{"compound": "LaFeNiP₂", "space_group": "No. 119", "method": "r2SCAN meta-GGA", "⟨q_Bader⟩(La) [e]": 1.56, "⟨q_Bader⟩(Fe) [e]": 0.45, "⟨q_Bader⟩(Ni) [e]": 0.01, "⟨q_Bader⟩(P) [e]": -1.01}
{"compound": "Mn3SnO6", "space_group": "Pc", "method": "r2SCAN+U", "⟨q_Bader⟩(Mn) [e]": 1.73, "⟨q_Bader⟩(Sn) [e]": 2.55, "⟨q_Bader⟩(O) [e]": -1.29}
{"compound": "Nb₂MoB₆", "space_group": "No. 191", "method": "r2SCAN meta-GGA", "⟨q_Bader⟩(Nb) [e]": 1.44, "⟨q_Bader⟩(Mo) [e]": 0.96, "⟨q_Bader⟩(B) [e]": -0.64}
{"compound": "Ba2SnS4", "space_group": "P21/c", "method": "r2SCAN+rVV10", "⟨q_Bader⟩(Ba) [e]": 1.52, "⟨q_Bader⟩(Sn) [e]": 1.54, "⟨q_Bader⟩(S) [e]": -1.14}
{"compound": "La₂Pd₃Si", "space_group": "No. 69", "method": "r2SCAN meta-GGA", "⟨q_Bader⟩(La) [e]": 1.60, "⟨q_Bader⟩(Pd) [e]": -1.02, "⟨q_Bader⟩(Si) [e]": -0.14}
{"compound": "Eu₃Mg₅Ge₅", "space_group": "No. 62", "method": "r2SCAN meta-GGA", "⟨q_Bader⟩(Eu) [e]": 1.24, "⟨q_Bader⟩(Mg) [e]": 1.50, "⟨q_Bader⟩(Ge) [e]": -2.24}
{"compound": "MnV4O12", "space_group": "P1", "method": "r2SCAN+U", "⟨q_Bader⟩(Mn) [e]": 2.01, "⟨q_Bader⟩(V) [e]": 2.35, "⟨q_Bader⟩(O) [e]": -0.95}
{"compound": "Zr₃Ni₂PdAl₃", "space_group": "No. 189", "method": "r2SCAN meta-GGA", "⟨q_Bader⟩(Zr) [e]": 1.51, "⟨q_Bader⟩(Ni) [e]": -2.06, "⟨q_Bader⟩(Pd) [e]": -3.10, "⟨q_Bader⟩(Al) [e]": 0.90}
{"compound": "ZrSb₄O₁₂", "space_group": "No. 139", "method": "r2SCAN meta-GGA", "⟨q_Bader⟩(Zr) [e]": 2.73, "⟨q_Bader⟩(Sb) [e]": 3.17, "⟨q_Bader⟩(O) [e]": -1.28}
{"compound": "CaAu₆", "space_group": "No. 15", "method": "r2SCAN meta-GGA", "⟨q_Bader⟩(Ca) [e]": 1.50, "⟨q_Bader⟩(Au) [e]": -0.25}
{"compound": "Ba₁₁P₁₀", "space_group": "No. 139", "method": "r2SCAN+rVV10", "⟨q_Bader⟩(Ba) [e]": 1.27, "⟨q_Bader⟩(P) [e]": -1.39}
{"compound": "SnIrTe", "space_group": "P21/c", "method": "r2SCAN meta-GGA", "⟨q_Bader⟩(Sn) [e]": 0.77, "⟨q_Bader⟩(Ir) [e]": -0.74, "⟨q_Bader⟩(Te) [e]": -0.02}
{"compound": "Bi2SbAs3", "space_group": "Pmmn", "method": "r2SCAN+rVV10", "⟨q_Bader⟩(Bi) [e]": 0.66, "⟨q_Bader⟩(Sb) [e]": 0.53, "⟨q_Bader⟩(As) [e]": -0.62}
{"compound": "Sr₂Pt₆BP", "space_group": "No. 166", "method": "r2SCAN meta-GGA", "⟨q_Bader⟩(Sr) [e]": 1.43, "⟨q_Bader⟩(Pt) [e]": -0.51, "⟨q_Bader⟩(B) [e]": 0.21, "⟨q_Bader⟩(P) [e]": 0.00}
{"compound": "Tl3Pu2TiS6", "space_group": "C2/m", "method": "r2SCAN meta-GGA", "⟨q_Bader⟩(Tl) [e]": 0.60, "⟨q_Bader⟩(Pu) [e]": 1.79, "⟨q_Bader⟩(Ti) [e]": 1.73, "⟨q_Bader⟩(S) [e]": -1.19}
{"compound": "SrCu₃Ga", "space_group": "No. 74", "method": "r2SCAN meta-GGA", "⟨q_Bader⟩(Sr) [e]": 1.39, "⟨q_Bader⟩(Cu) [e]": -0.37, "⟨q_Bader⟩(Ga) [e]": -0.27}